Calculated properties

KAlSiO4 [No. 82], neutral point defect Si_Al, 28 atoms per supercell, pure elements as reference by DFT (PBEsol) => formation energy 3.28 eV
InGaAlP3 [P21], neutral P-on-Ga antisite, 24-atom cell, from the pure elements by r2SCAN+D4 => formation energy 2.92 eV
HfTaNbC3 (hafnium tantalum niobium carbide) [No. 156], neutral point defect O_i, 48 atoms per supercell, pure elements as reference by MACE-MPA-0 (machine-learned potential) => formation energy 0.87 eV
Rb2KAg3Sb2 [R-3m], neutral Rb-on-K antisite, 32-atom cell, from the pure elements by DFT (PBEsol) => formation energy -0.10 eV